{"formula": "WC-type ZrSe", "sg": "P-6m2, No. 187", "case": "neutral hydrogen interstitial, simulation box of 54 atoms", "xc": "HSE06", "density of states within about 0.4 eV of the Fermi level [states/eV per atom]": 0.152}
{"formula": "cubic Ba₂ZrGeO₆", "sg": "Fm-3m, No. 225", "case": "neutral germanium-site vacancy, 40-atom supercell, referenced to the pure elements", "xc": "PET-OMat-S (machine-learned potential)", "formation energy [eV]": 10.3}